the gas-phase reaction MoOBr → MoBr + O was studied in optB88-vdW//PBE0-D3(BJ) (remark: not checked against measurements), where its reaction enthalpy Δ$_{r}$H at T = 298 K equals 665.0 kJ mol⁻¹. the gas-phase reaction WF6 + cyclo[OSiH2OSiH2OSiH2OSiH2] → W(OSiH2OSiH2OSiH2OSiH2F)F5 (second reactant: a molecular model of a siloxane ring of four Si; surface modeled: silica) was studied in ωB97M-V//ωB97X-D3(BJ) (remark: not checked against measurements), where its enthalpy change of the reaction at 298 K equals -57.1 kJ mol⁻¹, its ΔG$_{rxn}$ (100 °C, 1 bar) equals -2.7 kJ mol⁻¹, its ΔG$_{rxn}$ (200 °C, 1 bar) equals 13.0 kJ mol⁻¹, its ΔG$_{rxn}$ (300 °C, 1 bar) equals 28.7 kJ mol⁻¹ and its ΔG$_{rxn}$ (400 °C, 1 bar) equals 44.4 kJ mol⁻¹. Within r2SCAN-D4//ωB97X-D3(BJ), the gas-phase insertion pathway from GeH$_{4}$ + SiH$_{2}$ to GeH$_{3}$SiH$_{3}$ is found to have an enthalpy change of the reaction at 298 K of -263.6 kJ mol⁻¹. the vapor-phase conversion of CuI and Al(CH$_{3}$)$_{3}$ into Cu(CH$_{3}$) and Al(CH$_{3}$)$_{2}$I by exchange of ligands was studied in CCSD(T)//ωB97X-D3(BJ) (remark: not checked against measurements), where its enthalpy change of the reaction at 298 K equals 19.6 kJ mol⁻¹. the gas-phase reaction CH3CHCHCCH → CH3CHCCCH + H was studied in rev-vdW-DF2//PBE0-D3(BJ) (remark: not checked against measurements), where its reaction enthalpy Δ$_{r}$H at T = 298 K equals 400.3 kJ mol⁻¹. the gas-phase reaction CHF3 → CF2 + HF was studied in CCSD(T)//PBE0-D3(BJ) (remark: not checked against measurements), where its reaction enthalpy Δ$_{r}$H at T = 298 K equals 226.5 kJ mol⁻¹. the gas-phase reaction CF3CHCHC(CF3)O → CF2CHCHC(CF3)O + F was studied in RPBE//PBE0-D3(BJ) (remark: not checked against measurements), where its reaction enthalpy Δ$_{r}$H at T = 298 K equals 391.2 kJ mol⁻¹. Within PBE0-D3(BJ), the gas-phase reaction AsH2(vinyl) → AsH3 + C2H2 (remark: not checked against measurements) is found to have a reaction enthalpy ΔH$_{r}$ at T = 298 K of 165.4 kJ mol⁻¹ and a reaction entropy change at 298 K, 1 bar of 129 J/(mol K).